Simulation summary

| Formula | Case | Method | Remark | Onset of the O K-edge absorption (where the cross-section reaches 0.25 Mb) [eV] | Centroid of the O K-edge absorption (over 528 to 548 eV) [eV] | Peak energy of the O K-edge absorption (1st of 2 peaks) [eV] | Peak energy of the O K-edge absorption (2nd of 2 peaks) [eV] |
|---|---|---|---|---|---|---|---|
| InGaZnO4 in a low-density amorphous state at 5.53 g/cm³ | mean spectrum of 8 random O atoms, pristine, quenched model 4, 1 eV broadening, energies calibrated against the measured ZnO peak | LAK with a full core hole on r2SCAN geometries | such values missed their lab check; a learned potential made the glass | 531.82 | 538.50 | 533.8 | 536.7 |